Simulation summary

[PBEsol ΔSCF on r2SCAN+rVV10 geometries] bare Pt(111) surface, surface Pt atom (bonded to 9 Pt, and to Cl of the adsorbate; level with the adsorbate-free surface's top heavy atom; one of 3 alike) beside reacted SiMe3Cl (split into C3H9Si (on Pt) and Cl (on Pt)), coverage 0.94 per nm² (remark: its lab check passed, but had no case like this; other products may be lower): Pt 4f7/2 core-electron binding energy (CEBE) from EF on a scale anchored to one measured line = 70.94 eV, Pt 4f7/2 CLS relative to the substrate component = -0.12 eV